HF on the (0001) surface of ruthenium precovered with 11.8 fluorine atoms per nm², 1.02 nm² cell by RPBE//rev-vdW-DF2 (remark: the same calculation in rev-vdW-DF2 missed its lab check on clean surfaces; an adsorbed state may be short-lived; it binds differently on the clean surface) -> change in E_ads with respect to the pristine surface (positive = less strongly bound) -0.22 eV